Computed values

Fe$_{5}$Si (P-3m1), (11-20) face, 5.9 Å thick film
functional: HSE12s
remark: doubtful: it includes the strain energy of another functional's geometry
surface formation energy: 1.69 J/m^2

GaAlBi2 (I-42d), (110) surface, 9.0 Å film
functional: PET-OMat-S (machine-learned potential)
surface formation energy: 0.34 J/m^2

NaLiBe$_{2}$P$_{2}$ (P-3m1), (11-20) face, 7.3 Å thick film
functional: LDA
remark: doubtful: it includes the strain energy of another functional's geometry
surface formation energy: 0.86 J/m^2

BaVRuO6 (P312), (11-20) surface, 10.2 Å film
functional: r2SCAN
remark: not the ground state
surface formation energy: 0.38 J/m^2